Simulation summary

Within WC, CuAu-ordered GaAs0.5P0.5 (space group P-4m2) is found to have a harmonic mean of the directional hole effective masses of 0.139 m_0. tetragonal strontium titanium trioxide (space group I4/mcm) was studied in AM05+U (remark: doubtful), where its harmonic mean of the directional hole effective masses equals 1.578 m_0. Within GLLB-SC, HfZrO4 (space group P-4m2) (remark: doubtful) is found to have a harmonic mean of the directional hole effective masses of 1.734 m_0. CdGeO2 (space group P4mm) (at 1 GPa) was studied in r2SCAN+rVV10, where its harmonic mean of the directional hole effective masses equals 0.911 m_0. Within PW91, KAgMnS2 (space group I-4m2) (remark: not the ground state) is found to have a harmonic mean of the directional hole effective masses of 1.653 m_0 and a largest atomic spin magnetic moment of 4.291 Bohr magnetons. Within vdW-DF2, ordered ZnS0.875Se0.125 (space group P3m1) is found to have a harmonic mean of the directional hole effective masses of 0.436 m_0. KScSn2O6 (space group Amm2) was studied in PBEsol, where its harmonic mean of the directional hole effective masses equals 1.562 m_0. Within LAK, NaCdBO3 (space group C2/c) is found to have a harmonic mean of the directional hole effective masses of 1.631 m_0. Within PBE, ordered W0.75Mo0.25O3 (space group P4) (-3% biaxial strain parallel to (001)) is found to have a harmonic mean of the directional hole effective masses of 1.265 m_0, a strain energy of 11.12 meV per atom and an avg. in-plane stress (+ = tension) of -4.641 GPa. Within LDA, SnGe2N4 (space group Imma) (-0.75% biaxial strain parallel to (001)) is found to have a harmonic mean of the directional hole effective masses of 0.749 m_0. CdF2 (cadmium difluoride) (space group P6_222) was studied in PBEsol+D3, where its harmonic mean of the directional hole effective masses equals 2.241 m_0. ordered CaZr0.5Ti0.5O3 (space group P4/mmm) was studied in r2SCAN (remark: doubtful), where its harmonic mean of the directional hole effective masses equals 1.461 m_0. HfWO5 (space group Pmn21) was studied in PBE (remark: doubtful), where its harmonic mean of the directional hole effective masses equals 3.086 m_0. Within PBEsol, ordered PbS0.5Te0.5 (space group Pmm2) (remark: doubtful) is found to have a harmonic mean of the directional hole effective masses of 0.119 m_0. ordered InSe0.5S0.5 (space group Pmn2_1) (-1.6% biaxial strain parallel to (001)) was studied in r2SCAN, where its harmonic mean of the directional hole effective masses equals 0.464 m_0, its strain energy equals 2.504 meV per atom and its avg. in-plane stress (+ = tension) equals -0.919 GPa. ordered TlCl0.5Br0.5 (space group R-3m) was studied in WC (remark: doubtful), where its harmonic mean of the directional hole effective masses equals 0.375 m_0.